Computed values

At the DFT (PBE) level, W3Mo2 (Fmmm) shows a density of states within about 0.2 eV of the Fermi level of 0.541 states/eV per atom.

According to DFT (PBEsol), orthorhombic SnSi₂ (No. 74) (+1.5% shear strain between [100] and [001]) has a density of states within about 0.2 eV of the Fermi level of 0.123 states/eV per atom, an energy relative to the unstrained cell of 0.876 meV/atom and a shear stress of 0.750 GPa.